DFT results

PET-OMAD-S (machine-learned potential) gives InCsS2 in No. 122 a volume of 31.3 A^3/atom.

PBE gives Bi2Sn2Ni3 in No. 8 (+1% uniaxial strain along [100]) a volume of 20.0 A^3/atom.